Simulation summary

With optB88-vdW//rev-vdW-DF2, we obtain for B2* dissociation to 2 B* on Ru(0001) (remark: the same calculation in rev-vdW-DF2 missed its lab check) an ETS − EIS, with the adsorbed reactant as initial state of 0.66 eV.
With r²SCAN+rVV10//rev-vdW-DF2, we obtain for MoBr2(a) → MoBr(a) + Br(a) on the Mo(110) facet (remark: the same calculation in rev-vdW-DF2 missed its lab check; the barrier may be too low, as DFT didn't follow the whole path) an ETS − EIS, with the adsorbed reactant as initial state of 0.16 eV.
With optB88-vdW//rev-vdW-DF2, we obtain for CH2NH2(a) → CHNH2(a) + H(a) on the Cu(111) facet (remark: the same calculation in rev-vdW-DF2 missed its lab check) an ETS − EIS, with the adsorbed reactant as initial state of 1.10 eV.
With r²SCAN+rVV10//rev-vdW-DF2, we obtain for BH2OH(a) → BHOH(a) + H(a) on the W(110) facet (remark: the same calculation in rev-vdW-DF2 missed its lab check) an ETS − EIS, with the adsorbed reactant as initial state of 0.33 eV and an apparent activation energy relative to the gas-phase reactant of -2.37 eV.
With rev-vdW-DF2, we obtain for the cleavage of adsorbed SiCl2I into adsorbed SiCl2 and one I adatom on the Si-terminated (021) face of TiSi2 in the C49 structure (lattice constants ordered a < c < b) (remark: this method missed its lab check; the surface itself rearranges; a bond is so stretched that an adsorbate may be little more than its pieces) an ETS − EIS, with the adsorbed reactant as initial state of 0.38 eV.
With optB88-vdW//rev-vdW-DF2, we obtain for PH_ads → H_ads + P_ads on the (211) surface of rhodium (remark: the same calculation in rev-vdW-DF2 missed its lab check) an ETS − EIS, with the adsorbed reactant as initial state of 0.19 eV.
Calculations on scission of surface-bound CHNH2 into surface-bound NH2 and CH on Ir(111) predosed with F to 9.7 atoms/nm² (in-plane cell area 1.03 nm²) with optB88-vdW//rev-vdW-DF2 (remark: the same calculation in rev-vdW-DF2 missed its lab check on clean surfaces' barriers) yield an ETS − EIS, with the adsorbed reactant as initial state of 1.40 eV, a reverse activation energy relative to the separately adsorbed products of 1.02 eV and a ΔETS relative to the clean surface (gas-phase reference for both) of -0.75 eV.
Calculations on dissociation of adsorbed CH4 into CH3* and H* on Al-terminated Al3Ti(110) with RPBE//rev-vdW-DF2 yield an ETS − EIS, with the adsorbed reactant as initial state of 1.85 eV and an apparent activation energy relative to the gas-phase reactant of 1.90 eV.
Calculations on the reaction Ti(N(CH3)2)2(NH)Cl2* → Ti(N(CH3)2)2Cl2* + NH* on N/Ti-terminated TiN(100) with optB88-vdW//rev-vdW-DF2 (remark: the same calculation in rev-vdW-DF2 missed its lab check) yield an ETS − EIS, with the adsorbed reactant as initial state of 2.16 eV.
Calculations on the reaction Mo(HCl)NCl3* → MoNCl3* + HCl* on Mo/N-terminated β-Mo2N(001) with optB88-vdW//rev-vdW-DF2 (remark: the same calculation in rev-vdW-DF2 missed its lab check; only an estimate, as no saddle converged) yield an ETS − EIS, with the adsorbed reactant as initial state of 0.20 eV.
With rev-vdW-DF2, we obtain for H loss from cyclo[CH2CH2CH2CHCH]* to the surface, giving cyclo[CH2CH2CHCHCH]* + H*, on Al/Co-terminated CoAl(110) (remark: this method missed its lab check) an ETS − EIS, with the adsorbed reactant as initial state of 0.48 eV and an apparent activation energy relative to the gas-phase reactant of -0.90 eV.
With RPBE//rev-vdW-DF2, we obtain for the reaction SiH2I2* → SiH2I* + I* on Si-terminated NiSi2(111) (remark: the reactant is unbound in this method, so this means little) an ETS − EIS, with the adsorbed reactant as initial state of 0.41 eV.